First-principles data

Compound  Case  Functional  Remark  Result
H-transfer step from adsorbed CH<sub>3</sub>CH<sub>2</sub>CH<sub>2</sub>CH<sub>2</sub> to the Rh(211) surface, CH<sub>3</sub>CH<sub>2</sub>CH<sub>2</sub>CH<sub>2</sub>* → CH<sub>3</sub>CH<sub>2</sub>CHCH<sub>2</sub>* + H*  -  harmonic transition-state theory on r2SCAN+rVV10//rev-vdW-DF2  the same calculation in rev-vdW-DF2 missed its lab check on barriers; the slab's lower magnetic state isn't used  log10 of the forward rate constant in s⁻¹ (200 °C) 13.0; log10 of the forward rate constant in s⁻¹ (300 °C) 13.1; log10 of the forward rate constant in s⁻¹ (400 °C) 13.1; log10 of the backward rate constant in s⁻¹ (300 °C, per site at unit coverages) 6.9
conversion of surface-bound cyclo[C(CH<sub>2</sub>)CCCCHCH] to cyclo[C(CH)CCCCHCH] by O adatoms, with OH* as co-product, on Ru(10-15)  -  harmonic transition-state theory on rev-vdW-DF2  this method missed its lab check on barriers  log10 of the forward rate constant in s⁻¹ (200 °C, per site at unit coverages) -2.0; log10 of the forward rate constant in s⁻¹ (300 °C, per site at unit coverages) 0.7; log10 of the forward rate constant in s⁻¹ (400 °C, per site at unit coverages) 2.6; log10 of the backward rate constant in s⁻¹ (300 °C, per site at unit coverages) 4.2
reaction Ir(acac)* + H* → Ir* + Hacac* on Ir(211)  Hacac: acetylacetone (enol), acac: acetylacetonate  harmonic transition-state theory on rev-vdW-DF2  this method missed its lab check on barriers; a much lower path may exist; DFT didn't follow the whole path  log10 of the forward rate constant in s⁻¹ (200 °C, per site at unit coverages) 0.5; log10 of the forward rate constant in s⁻¹ (300 °C, per site at unit coverages) 2.7; log10 of the forward rate constant in s⁻¹ (400 °C, per site at unit coverages) 4.3; log10 of the backward rate constant in s⁻¹ (300 °C, per site at unit coverages) 7.8
SiH<sub>2</sub>I(ads) → SiH<sub>2</sub>(ads) + I(ads) on NiSi(111) with mixed Ni/Si termination  -  harmonic transition-state theory on r2SCAN+rVV10//rev-vdW-DF2  the same calculation in rev-vdW-DF2 missed its lab check on barriers  log10 of the forward rate constant in s⁻¹ (200 °C) 11.1; log10 of the forward rate constant in s⁻¹ (300 °C) 11.4; log10 of the forward rate constant in s⁻¹ (400 °C) 11.6; log10 of the backward rate constant in s⁻¹ (300 °C, per site at unit coverages) 5.8
reaction Mo((CH3)3CN)2(N(CH3)2)2* → Mo((CH3)3CN)2(N(CH3)2)* + N(CH3)2* on Mo(110) precovered with 3.4 N(CH3)2 per nm²  in-plane cell area 1.75 nm²  harmonic transition-state theory on optB88-vdW//rev-vdW-DF2  the same calculation in rev-vdW-DF2 missed its lab check on clean surfaces' barriers; may be too fast, as any rise to the separated fragments isn't counted  log10 of the forward rate constant in s⁻¹ (200 °C) -5.6; log10 of the forward rate constant in s⁻¹ (300 °C) -3.5; log10 of the forward rate constant in s⁻¹ (400 °C) -2.1; log10 of the reaction probability per collision from the gas (300 °C, if the layer doesn't block it) -15.2
reaction Al(CH3CH(CH2)CH3)(Me-amd)* → Al(Me-amd)* + CH3CH(CH2)CH3* on Al-terminated θ-CuAl2(001)  Me-amd: N,N'-dimethylacetamidinate  harmonic transition-state theory on optB88-vdW//rev-vdW-DF2  the same calculation in rev-vdW-DF2 missed its lab check on barriers  log10 of the forward rate constant in s⁻¹ (200 °C) 4.4; log10 of the forward rate constant in s⁻¹ (300 °C) 5.8; log10 of the forward rate constant in s⁻¹ (400 °C) 6.7; log10 of the backward rate constant in s⁻¹ (300 °C, per site at unit coverages) 7.7
reaction Ta(cyclo[CCHCHCHCH])* → Ta* + cyclo[CCHCHCHCH]* on N-terminated ε-TaN(10-11)  -  harmonic transition-state theory on RPBE//rev-vdW-DF2  a much lower path may exist  log10 of the forward rate constant in s⁻¹ (200 °C) -13.9; log10 of the forward rate constant in s⁻¹ (300 °C) -9.1; log10 of the forward rate constant in s⁻¹ (400 °C) -5.7; log10 of the backward rate constant in s⁻¹ (300 °C, per site at unit coverages) 2.3
CH<sub>2</sub>CNCH(ads) → CHCNCH(ads) + H(ads) on IrAl(110) with mixed Al/Ir termination  -  harmonic transition-state theory on optB88-vdW//rev-vdW-DF2  the same calculation in rev-vdW-DF2 missed its lab check on barriers  log10 of the forward rate constant in s⁻¹ (200 °C) 8.0; log10 of the forward rate constant in s⁻¹ (300 °C) 8.9; log10 of the forward rate constant in s⁻¹ (400 °C) 9.5; log10 of the backward rate constant in s⁻¹ (300 °C, per site at unit coverages) 7.0
the reaction Si2H6* → SiH3SiH2* + H* on Si-terminated TaSi2(10-12)  -  harmonic transition-state theory on r2SCAN+rVV10//rev-vdW-DF2  the same calculation in rev-vdW-DF2 missed its lab check on barriers; an adsorbate has partly split; it probably has a faster way to split; the saddle is mainly another motion than the bond's breaking; further bonds break past the saddle  log10 of the forward rate constant in s⁻¹ (200 °C) 11.8; log10 of the forward rate constant in s⁻¹ (300 °C) 12.2; log10 of the forward rate constant in s⁻¹ (400 °C) 12.4
*SiH<sub>3</sub>SiH<sub>2</sub> → *SiH<sub>3</sub> + *SiH<sub>2</sub> on the Si-terminated (112) facet of tetragonal-phase MoSi<sub>2</sub>  -  harmonic transition-state theory on rev-vdW-DF2  this method missed its lab check on barriers  log10 of the forward rate constant in s⁻¹ (200 °C) 6.3; log10 of the forward rate constant in s⁻¹ (300 °C) 7.4; log10 of the forward rate constant in s⁻¹ (400 °C) 8.2; log10 of the backward rate constant in s⁻¹ (300 °C, per site at unit coverages) 3.2
Al(N(CH<sub>3</sub>)<sub>2</sub>)Br<sub>2</sub>* → AlBr<sub>2</sub>* + N(CH<sub>3</sub>)<sub>2</sub>* over the Al/Sc-terminated Al<sub>3</sub>Sc (111) surface  -  harmonic transition-state theory on RPBE//rev-vdW-DF2  -  log10 of the forward rate constant in s⁻¹ (200 °C) 4.8; log10 of the forward rate constant in s⁻¹ (300 °C) 6.3; log10 of the forward rate constant in s⁻¹ (400 °C) 7.4; log10 of the backward rate constant in s⁻¹ (300 °C, per site at unit coverages) 7.0; log10 of the reaction probability per collision from the gas (300 °C) -5.6
SiHN(CH<sub>3</sub>)<sub>2</sub>(ads) → SiN(CH<sub>3</sub>)<sub>2</sub>(ads) + H(ads) on Si-terminated C54-phase TiSi<sub>2</sub>(111)  -  harmonic transition-state theory on rev-vdW-DF2  this method missed its lab check on barriers  log10 of the forward rate constant in s⁻¹ (200 °C) 8.0; log10 of the forward rate constant in s⁻¹ (300 °C) 8.9; log10 of the forward rate constant in s⁻¹ (400 °C) 9.5; log10 of the backward rate constant in s⁻¹ (300 °C, per site at unit coverages) 9.5
reaction Mo((CH3)3CN)2(N(CH3)2)2(NH2)* → Mo((CH3)3CN)2(N(CH3)2)(NH2)* + N(CH3)2* on Mo/N-terminated β-Mo2N(001)  -  harmonic transition-state theory on rev-vdW-DF2  this method missed its lab check on barriers  log10 of the forward rate constant in s⁻¹ (200 °C) 11.4; log10 of the forward rate constant in s⁻¹ (300 °C) 11.7; log10 of the forward rate constant in s⁻¹ (400 °C) 11.9; log10 of the backward rate constant in s⁻¹ (300 °C, per site at unit coverages) -5.7